- AgPd2LiH2 [Cmmm, orthorhombic]: r2SCAN states at the Fermi level 0.15 per eV per atom
- Sn4Pt5Pd4 [I4/m, tetragonal]: r2SCAN volume 16.8 Å³ per atom
- Zr2MnIr4Si3 [P-4m2]: r2SCAN resistivity times mean free path along worst axis 32.2 ×10⁻¹⁶ Ω m²
- Pd6Mg5Ca [P2/m, monoclinic]: r2SCAN states at the Fermi level per eV per atom of its element (Ca 3d) 0.26, states at the Fermi level per eV per atom of its element (Pd 4d) 0.16
- PbK2F4 [Pbam, orthorhombic]: r2SCAN shifted to the HSE06 gap refractive index at long wavelengths 1.56, electronic permittivity 2.44, refractive index at 589 nm 1.58, birefringence at long wavelengths 0.021, birefringence at 589 nm 0.022, Abbe number 41
- Lu5Si3C [P63/mcm, hexagonal]: r2SCAN unscreened plasma energy of free electrons 2.33 eV, least unscreened plasma energy over polarisations 1.53 eV, lowest plasmon 15.78 eV, sunlight absorbed by an opaque piece 51 %, daylight through a 10 nm film 28 %, width of hyperbolic range 0.00 eV
- Ni2Zr2Sc [C2/m, monoclinic]: r2SCAN states at the Fermi level 0.70 per eV per atom
- SnPtBa [C2/m, monoclinic]: r2SCAN colour CIELAB (L*) 72, colour CIELAB (a*) 1, colour CIELAB (b*) 8, colour CIELAB (C*) 8
- Ta2MnZn2O8 [C2/c, monoclinic]: HSE06 calculated band gap 4.21 eV
- MoICl3 [Cc]: r2SCAN+U+rVV10 electrons per atom (filled shells, Mo 4d) 4.6, band centre from the Fermi level (filled shells, Mo 4d) -3.25 eV, electrons per atom (filled shells, I 5p) 4.9, band centre from the Fermi level (filled shells, I 5p) -2.08 eV, electrons per atom (filled shells, Cl 3p) 5.4, band centre from the Fermi level (filled shells, Cl 3p) -2.95 eV
- K2IrI6O18 [R-3, rhombohedral]: r2SCAN electron density of states mass 19 m_e, effective density of conduction states at 300 K 2e+21 per cm³, distance to the next conduction band of its spin 1.75 eV, hole mass 15 m_e, hole density of states mass 13 m_e, effective density of valence states at 300 K 1.2e+21 per cm³
- La2Ni4GeAs3 [P-4m2]: r2SCAN electrons per atom (filled shells, La 5d) 2.3, electrons per atom (filled shells, La 4f) 0.2, band centre from the Fermi level (filled shells, La 4f) -1.93 eV, electrons per atom (filled shells, Ni 3d) 8.9, band centre from the Fermi level (filled shells, Ni 3d) -1.99 eV, electrons per atom (filled shells, Ge 4s) 1.5
- AgNa2P4O12 [C2/c, monoclinic]: r2SCAN net magnetic moment 0.05 μB per atom
- Ca3Pd4Sb4 [Immm]: r2SCAN shear modulus 38.3 GPa, Young's modulus 99.6 GPa, Poisson ratio 0.30, density 7.04 g/cm³, hydrostatic bulk modulus 83.3 GPa, universal anisotropy index 0.17
- SnBF4 [P21/c, monoclinic]: r2SCAN (remark: elastically unstable) density 4.28 g/cm³
- GaNi2Ti2 [Immm, orthorhombic]: r2SCAN colour CIELAB (L*) 78, colour CIELAB (a*) 1, colour CIELAB (b*) 0.00, colour CIELAB (C*) 1